Computed values

NaFeAlH6 (space group P312), neutral Fe vacancy, 72-atom cell / r2SCAN+rVV10 (remark: doubtful: the run may have ended in a false, metastable or unconverged electronic or spin state) / calculated occupied-unoccupied gap 0.000 eV
velikite (Cu2HgSnS4), Cd-for-Hg substitution, sublattice concentration 1/4 / DFT (PBEsol) / calculated occupied-unoccupied gap 0.000 eV
In3AlNP3 (space group R3m, No. 160) / DFT-LDA / calculated occupied-unoccupied gap 0.000 eV
NaMnBi (space group P4/nmm, No. 129), neutral Mn self-interstitial, 24 atoms per supercell / DFT (r2SCAN) (remark: doubtful: the moment doesn't fit the electron count, so bands are partly filled on this k-mesh) / calculated occupied-unoccupied gap 0.000 eV
RbHg2F5 (space group Immm, No. 71), neutral vacancy on the Hg sublattice, 32 atoms per supercell / revPBE0 / calculated occupied-unoccupied gap 0.000 eV / M_tot per cell 2 μ_B / maximum atom-resolved spin moment 0.352 μ_B
CaCuAs (space group P31m, No. 157), neutral vacancy on the As sublattice (next to 6 Ca and 3 Cu), 27 atoms per supercell / OFR2 / calculated occupied-unoccupied gap 0.000 eV
In4Al3As4Sb3 (space group R3m, No. 160), neutral vacancy on the Al sublattice (next to 1 As and 3 Sb), 42 atoms per supercell / hybrid DFT (HSE06) (remark: doubtful: the moment doesn't fit the electron count, so bands are partly filled on this k-mesh) / calculated occupied-unoccupied gap 0.000 eV / M_tot per cell 1.5 μ_B / maximum atom-resolved spin moment 0.305 μ_B
3R-GaSe, Ta-for-Se substitution (site 1 of 2), 7.14% Ta doping / HSEsol / calculated occupied-unoccupied gap 0.000 eV / M_tot per cell 1 μ_B / maximum atom-resolved spin moment 0.731 μ_B
PbSnSeTe (space group R-3m, No. 166), Br-for-Te substitution (next to 6 Sn), sublattice concentration 1/8 / hybrid DFT (HSE06) / calculated occupied-unoccupied gap 0.000 eV
PbCdSnTe3 (space group P1, No. 1), neutral Pb antisite on the Te site (next to 3 Cd, 2 Pb and 1 Sn), 36 atoms per supercell / DFT-LDA / calculated occupied-unoccupied gap 0.000 eV
ZrRu2Sn (space group P4/mmm, No. 123), neutral O interstitial defect, 32 atoms per supercell / hybrid DFT (HSE06) / calculated occupied-unoccupied gap 0.061 eV
2H-YCuO2, Er-for-Y substitution, sublattice concentration 1/8 / hybrid DFT (HSE06) / calculated occupied-unoccupied gap 4.074 eV / M_tot per cell 3 μ_B / maximum atom-resolved spin moment 2.952 μ_B
In3Al3P5Sb (space group Pm), Pb substituting for In (next to 4 P), 1 in 6 / DFT-LDA / calculated occupied-unoccupied gap 0.000 eV
In5Ga2P7 (space group R3m, No. 160), Ru-for-Ga substitution (site 2 of 2), sublattice concentration 1/6 / hybrid DFT (HSE06) / calculated occupied-unoccupied gap 0.000 eV / M_tot per cell 1 μ_B / maximum atom-resolved spin moment 0.549 μ_B
Nb6CS7 (space group Pm, No. 6), well-separated dopants / hybrid DFT (HSE06) / calculated occupied-unoccupied gap 0.083 eV
In5AlP4Sb2 (space group P1, No. 1), Ge-for-In substitution (site 1 of 5), sublattice concentration 1/20 / DFT (PBEsol) / calculated occupied-unoccupied gap 0.000 eV